Formula & Symmetry & Case & Method & Remark & Result \\
\hline
YGaAlN3 & Cm & - & PBEsol & doubtful & hole effective mass (harmonic mean over directions) 2.957 m0 \\
CsCl-type rhodium aluminide & - & Ir_{Rh}, substitution level 1/16 & RPBE & - & electronic density of states near the Fermi level (within about 0.4 eV) 0.301 states/eV per atom \\
MoSi2-type Hf2Cu & - & (001) slab, 5.6 Å thick layer & r2SCAN & - & electronic density of states near the Fermi level (within about 0.2 eV) 2.129 states/eV per atom \\
AgInBi & Imm2 & (010) slab, 6.3 Å thick layer & r2SCAN & doubtful: it includes the strain energy of another functional's geometry & surface energy per unit area 0.46 J m-2 \\